CaMgHfZrN4 in No. 10 / hybrid DFT (HSE06) / highest zone-centre vibration of the computed cell: 680.1 cm⁻¹ / energy of mixing from Mg2HfZrN4 and Ca2HfZrN4 in the P2/m structure: 40.56 meV/atom
MnCr2Se4 in No. 2, (001) in-plane biaxial strain of -2% / DFT (PBEsol) / highest zone-centre vibration of the computed cell: 289.0 cm⁻¹ / largest spin moment on one atom: 3.858 μB / energy relative to the unstrained cell: 4.926 meV/atom / mean in-plane stress, positive in tension: -2.165 GPa
Sn4SiGe3 in No. 8 / PET-MAD-S 1.6 (machine-learned potential) / highest zone-centre vibration of the computed cell: 352.8 cm⁻¹ / energy of mixing from SnGe and SnSi in the P-6m2 structure: 2.882 meV/atom
Rb2V2BrCl5 in No. 38 / MACE-MPA-0 (machine-learned potential) (remark: not the ground state) / highest zone-centre vibration of the computed cell: 255.8 cm⁻¹ / energy of mixing from RbVBr3 and RbVCl3 in the P63/mmc structure: 1.935 meV/atom
AlInSe2 in No. 123 / MACE-MPA-0 (machine-learned potential) / highest zone-centre vibration of the computed cell: 156.2 cm⁻¹ / energy of mixing from InSe and AlSe in the Fm-3m structure: 51.44 meV/atom
NaMg2InSeS3 in No. 8 / hybrid DFT (HSE06) / highest zone-centre vibration of the computed cell: 327.5 cm⁻¹ / energy of mixing from NaMg2InSe4 and NaMg2InS4 in the I-42m structure: 2.426 meV/atom
In2AlGaO6 in No. 8 / r2SCAN+D3(BJ) / highest zone-centre vibration of the computed cell: 796.0 cm⁻¹ / energy of mixing from InAlO3 and InGaO3 in the Cmc21 structure: 2.063 meV/atom
TaIrCoAl in No. 160, (110) in-plane biaxial strain of -3% / MACE-MPA-0 (machine-learned potential) / highest zone-centre vibration of the computed cell: 336.6 cm⁻¹ / energy relative to the unstrained cell: 30.69 meV/atom / mean in-plane stress, positive in tension: -12.49 GPa
YOBr (yttrium oxybromide) in No. 129 / DFT (PBEsol) / highest zone-centre vibration of the computed cell: 613.1 cm⁻¹
CaAgP in No. 194 / DFT (r2SCAN) / highest zone-centre vibration of the computed cell: 311.3 cm⁻¹
SiGeO4 in No. 15 / DFT (PBEsol) / highest zone-centre vibration of the computed cell: 1101 cm⁻¹ / energy of mixing from SiO2 and GeO2 in the C2/c structure: 14.24 meV/atom
MgZnHfTiN4 in No. 10 / DFT-LDA / highest zone-centre vibration of the computed cell: 705.9 cm⁻¹